{"compound": "lone Mo adatom on the Zn-alloyed Al(111) surface, with Zn in 25% of top-layer sites", "method": "DFT (PBEsol)", "remark": "the same calculation in r2SCAN+rVV10 missed its lab check on metal adatoms; the adatom is metastable, as it's lower once it enters or rearranges the surface; the adatom is partly embedded, or the surface buckles under it; functionals disagree on its spin; the added element's arrangement is assumed", "ΔE_ads from the free atom (negative = exothermic) [eV]": -4.160}
{"compound": "isolated F adatom on Au(100)", "method": "RPBE", "remark": "not checked against measurements", "ΔE_ads from the free atom (negative = exothermic) [eV]": -2.800}
{"compound": "isolated platinum adatom on the (0001) surface of ruthenium subjected to 1.5% tensile biaxial strain", "method": "RPBE", "remark": "the same calculation in r2SCAN+rVV10 missed its lab check on metal adatoms", "ΔE_ads from the free atom (negative = exothermic) [eV]": -4.730}
{"compound": "isolated F adatom on Nb(110)", "method": "r2SCAN+rVV10", "remark": "not checked against measurements", "ΔE_ads from the free atom (negative = exothermic) [eV]": -5.905}
{"compound": "single Ti adatom on the uncovered wurtzite ZnO(10-10) surface", "method": "r2SCAN+rVV10", "remark": "this method missed its lab check on metal adatoms; the adatom is metastable, as it's lower once it enters or rearranges the surface; may depend on the cell and k-mesh", "ΔE_ads from the free atom (negative = exothermic) [eV]": -4.259}
{"compound": "isolated platinum adatom on the (0001) surface of titanium subjected to 3% tensile biaxial strain", "method": "r2SCAN+rVV10", "remark": "this method missed its lab check on metal adatoms", "ΔE_ads from the free atom (negative = exothermic) [eV]": -7.212}
{"compound": "isolated V adatom on the bare MgO(100) surface", "method": "r2SCAN+rVV10", "remark": "this method missed its lab check on metal adatoms; functionals disagree on its spin", "ΔE_ads from the free atom (negative = exothermic) [eV]": -1.207}
{"compound": "isolated Bi adatom on Hf(0001)", "method": "r2SCAN+rVV10", "remark": "this method missed its lab check on metal adatoms; the slab's magnetism may be an artefact", "ΔE_ads from the free atom (negative = exothermic) [eV]": -4.158}
{"compound": "isolated Zr adatom on Rh(100)", "method": "r2SCAN+rVV10", "remark": "this method missed its lab check on metal adatoms; the program warned about an electronic state", "ΔE_ads from the free atom (negative = exothermic) [eV]": -8.022}
{"compound": "a single Co adatom on Pt(111) under 3% of biaxial compression", "method": "DFT (PBEsol)", "remark": "the same calculation in r2SCAN+rVV10 missed its lab check on metal adatoms", "ΔE_ads from the free atom (negative = exothermic) [eV]": -4.343}
{"compound": "a single Al adatom on Co(0001) under 1.5% of biaxial tension", "method": "RPBE", "remark": "the same calculation in r2SCAN+rVV10 missed its lab check on metal adatoms", "ΔE_ads from the free atom (negative = exothermic) [eV]": -3.151}
{"compound": "isolated Re adatom on the bare TaC(100) surface", "method": "RPBE", "remark": "the same calculation in r2SCAN+rVV10 missed its lab check on metal adatoms; functionals disagree on its spin", "ΔE_ads from the free atom (negative = exothermic) [eV]": -3.586}
{"compound": "lone ruthenium adatom on monolayer MoSe₂", "method": "HSE06+D3(BJ)//r2SCAN+rVV10", "remark": "the same calculation in r2SCAN+rVV10 missed its lab check on metal adatoms", "ΔE_ads from the free atom (negative = exothermic) [eV]": -2.383}
{"compound": "isolated Pt adatom on Ir(111) under 1.5% biaxial compressive strain", "method": "r2SCAN+rVV10", "remark": "this method missed its lab check on metal adatoms", "ΔE_ads from the free atom (negative = exothermic) [eV]": -5.143}
{"compound": "isolated Pd adatom on the bare AlN(10-10) surface", "method": "HSE06+D3(BJ)//r2SCAN+rVV10", "remark": "the same calculation in r2SCAN+rVV10 missed its lab check on metal adatoms", "ΔE_ads from the free atom (negative = exothermic) [eV]": -2.732}
{"compound": "isolated Fe_ad on Cl:Si(100)-(2×1) (one Si–Cl bond per dimer atom)", "method": "DFT (PBEsol)", "remark": "the same calculation in r2SCAN+rVV10 missed its lab check on metal adatoms; the adatom is metastable, as it's lower once it enters or rearranges the surface; it lies within the top layers, so is no ordinary adatom", "ΔE_ads from the free atom (negative = exothermic) [eV]": -4.213}
{"compound": "isolated Ni adatom on Ta(100)", "method": "r2SCAN+rVV10", "remark": "this method missed its lab check on metal adatoms", "ΔE_ads from the free atom (negative = exothermic) [eV]": -5.166}
{"compound": "a single Ti adatom on Ag(110)", "method": "RPBE", "remark": "the same calculation in r2SCAN+rVV10 missed its lab check on metal adatoms; the adatom is metastable, as it's lower once it enters or rearranges the surface", "ΔE_ads from the free atom (negative = exothermic) [eV]": -2.831}
{"compound": "one Re adatom on a bare (001)-oriented surface of the tetragonal W₂N polymorph with the β-Mo₂N crystal structure", "method": "RPBE", "remark": "the same calculation in r2SCAN+rVV10 missed its lab check on metal adatoms; the adatom is only metastable, as it can enter the surface; the adatom is metastable, as it's lower once it enters or rearranges the surface; functionals disagree on its spin; the surface is metastable, as it has a lower form", "ΔE_ads from the free atom (negative = exothermic) [eV]": -4.887}
{"compound": "a single H adatom on Os(0001)", "method": "r2SCAN+rVV10", "remark": "not checked against measurements", "ΔE_ads from the free atom (negative = exothermic) [eV]": -2.956}
{"compound": "isolated Au adatom on Cu(111) under 1.5% biaxial compressive strain", "method": "r2SCAN+rVV10", "remark": "this method missed its lab check on metal adatoms", "ΔE_ads from the free atom (negative = exothermic) [eV]": -3.414}
{"compound": "a single Co adatom on one layer of pseudomorphic Ru on Mo(110)", "method": "r2SCAN+rVV10", "remark": "this method missed its lab check on metal adatoms; the adatom is partly embedded, or the surface buckles under it; probably depends on the cell's size; the added element's arrangement is assumed", "ΔE_ads from the free atom (negative = exothermic) [eV]": -4.163}
{"compound": "one lead atom adsorbed on the bare (001) face of β-phase Mo₂N", "method": "RPBE", "remark": "the same calculation in r2SCAN+rVV10 missed its lab check on metal adatoms", "ΔE_ads from the free atom (negative = exothermic) [eV]": -3.063}
{"compound": "a single F adatom on bare RuO2(110)", "method": "r2SCAN+rVV10", "remark": "not checked against measurements; the slab's magnetism may be an artefact", "ΔE_ads from the free atom (negative = exothermic) [eV]": -4.051}